First-principles data

PET-OMAD-S (machine-learned potential) run on PbCd3S4 (0 1 0) surface (#8), 4.2-Å-thick slab finished: surface energy σ = 0.29 J/m²
mTASK run on Ca2HfO4 (1 0 0) surface (#55), 5.7-Å-thick slab finished: electron affinity = 0.68 eV
HSE06 run on CdZn6Se3Te4 (Cm), Bi substituting for Te (site 2 of 4), 1 in 12 (remark: doubtful) finished: total spin magnetic moment of the cell = 0.000 Bohr magnetons, largest atomic spin magnetic moment = 0.000 Bohr magnetons
HSE06 run on ScZrTiAl (P4/nmm), (100) surface, 8.3 Å film finished: D(E) averaged from about 0.2 eV below to about 0.2 eV above E_F = 0.887 states/eV per atom